- α-Al<sub>2</sub>O<sub>3</sub> in R-3c, V<sub>Al</sub>–N<sub>O</sub> complex: PBE0 (remark: N_O–v_Al can rearrange into a lower defect) transition level above valence band (0/-1) 2.90 eV, transition level above valence band (-1/-3) 3.41 eV